Formula, Symmetry, Case, Functional, Remark, Result, experiment
WNb₃O₈, Cmmm, under an applied pressure of 12 GPa, r2SCAN, -, length of lattice vector a 6.909 angstrom; cell parameter along the b axis 6.939 angstrom; c 5.589 angstrom; crystallographic density D_x 7.321 g/cc; mean nearest-neighbour distance 1.964 angstrom; shortest center-to-vertex distance in the W coordination polyhedron 1.911 angstrom, -
SnPbBa₂O₆, P4/mmm, +1% (001) biaxial strain, r2SCAN, -, length of lattice vector a 4.257 angstrom; c 8.398 angstrom; crystallographic density D_x 7.600 g/cc; mean nearest-neighbour distance 2.264 angstrom; shortest center-to-vertex distance in the Pb coordination polyhedron 2.129 angstrom; longest Pb–neighbour distance in the first coordination sphere 2.172 angstrom, -
CuAu-I ordered InGaAs₂, -, +1% (001) biaxial strain, PBEsol, -, length of lattice vector a 4.190 angstrom; c 5.843 angstrom; crystallographic density D_x 5.414 g/cc; mean nearest-neighbour distance 2.523 angstrom; shortest center-to-vertex distance in the As coordination polyhedron 2.490 angstrom; longest As–neighbour distance in the first coordination sphere 2.621 angstrom, -
Ru₄Ge₃Sn, R3, +2.4% (0001) biaxial strain, PBEsol, -, length of lattice vector a 7.040 angstrom; c 8.535 angstrom; crystallographic density D_x 10.07 g/cc; mean nearest-neighbour distance 2.498 angstrom; shortest center-to-vertex distance in the Ge coordination polyhedron 2.480 angstrom; longest Ge–neighbour distance in the first coordination sphere 3.109 angstrom, -
CrSnNbO6, R3, -, PBE+U, -, length of lattice vector a 10.28 angstrom; c 12.09 angstrom, -
Al₅GaN₆, Amm2, -, r2SCAN, -, length of lattice vector a 4.213 angstrom; cell parameter along the b axis 3.298 angstrom; c 17.14 angstrom; crystallographic density D_x 4.024 g/cc; mean nearest-neighbour distance 1.897 angstrom, -
FePtNi2, F-43m, -, PBEsol, "doubtful: a missing or small moment may come from starting with too little spin, or none", length of lattice vector a 5.724 angstrom; crystallographic density D_x 13.04 g/cc; mean nearest-neighbour distance 2.479 angstrom, -
MnCdTe₂, Cm, [010] axis strained uniaxially by +1.2%, PBEsol, -, length of lattice vector a 7.649 angstrom; cell parameter along the b axis 4.572 angstrom; c 7.688 angstrom; crystallographic density D_x 5.516 g/cc; mean nearest-neighbour distance 2.705 angstrom; shortest center-to-vertex distance in the Mn coordination polyhedron 2.674 angstrom, -
Ta₃LaO₉, C2/m, [001] axis strained uniaxially by -1.6%, PBEsol, -, length of lattice vector a 16.59 angstrom; cell parameter along the b axis 5.563 angstrom; c 9.518 angstrom; crystallographic density D_x 7.543 g/cc; mean nearest-neighbour distance 2.000 angstrom; shortest center-to-vertex distance in the La coordination polyhedron 2.612 angstrom, -
Ti₂ZrBa₃O₉, Amm2, [100] axis strained uniaxially by -3%, PBE, -, length of lattice vector a 3.978 angstrom; cell parameter along the b axis 17.73 angstrom; c 5.953 angstrom; crystallographic density D_x 5.878 g/cc; mean nearest-neighbour distance 2.103 angstrom; shortest center-to-vertex distance in the Zr coordination polyhedron 2.015 angstrom, -
CrBi₂MgO₆, R3, -, PBE+U, -, length of lattice vector a 5.580 angstrom; c 14.14 angstrom, -
zirconium titanate, P4̄m2, under an applied pressure of 10 GPa, r2SCAN, -, length of lattice vector a 3.455 angstrom; c 5.065 angstrom; crystallographic density D_x 5.578 g/cc; mean nearest-neighbour distance 1.981 angstrom; shortest center-to-vertex distance in the Zr coordination polyhedron 2.010 angstrom; longest Zr–neighbour distance in the first coordination sphere 2.010 angstrom, "ZrTiO4 (orthorhombic, Pbcn) at ambient pressure: density = 5.15 g/cm³ (theoretical density from unit cell)"